Formula & Space group & Case & Functional & d$_{min}$(Ag–O), q = +1 [Å] & Ag off-site displacement, q = +1 [Å] & d$_{min}$(Ag–O), q = -1 [Å] & Ag off-site displacement, q = -1 [Å] & d$_{min}$(Ag–O), q = -2 [Å] & Ag off-site displacement, q = -2 [Å] \\
\hline
HfZrO4 & P-1 & Ag on Hf's site, an ordered alloy & DD-RSH-CAM & 1.94 & 0.64 & 1.92 & 0.75 & 2.06 & 0.50 \\